{"compound": "ZrTi2O", "space_group": "Cmmm", "system": "r2SCAN structure, axes c < a < b", "method": "PBEsol", "average Fermi velocity [×10⁵ m/s]": 3.58}